Computed values

Rh₂P (Fm-3m) / DFT (PBEsol) / length of lattice vector a 5.4836 Å [expt.: a = 5.516 Å]
B/Y co-substituted wurtzite AlN with cation-site fractions of 4.17% B and 4.17% Y, σ = 0, single SQS configuration, Al₄₄B₂Y₂N₄₈ / r2SCAN+rVV10 (remark: not checked against measurements) / unit-cell dimension a 3.111 Å / lattice parameter c 4.975 Å
polar orthorhombic (Pca21) Hf₀.₅Zr₀.₅O₂ with Mg on 3.12% of the cation sites and W on 3.12% of the cation sites, σ = 0, single SQS configuration, Hf₁₅Zr₁₅MgWO₆₄ / DFT (PBEsol) (remark: not checked against measurements) / unit-cell dimension a 5.237 Å / b 5.026 Å / lattice parameter c 5.052 Å
wurtzite AlN doped with 4.17% Y on the cation sites, σ = 0, single SQS configuration, Al₄₆Y₂N₄₈ / r2SCAN+rVV10 (remark: not checked against measurements) / unit-cell dimension a 3.133 Å / lattice parameter c 5.003 Å